Computed values

DFT-LDA gives RbCs3Br4 (Pm-3m, no. 221) an E_f of -2.2 eV atom⁻¹.

PET-OMat-S (machine-learned potential) predicts that w-BN (P63mc) (-1.6% biaxial strain in the (11-20) plane) has an E(ε) − E(0) of 9.785 meV per atom and a mean biaxial stress (tension positive) of -17.02 GPa.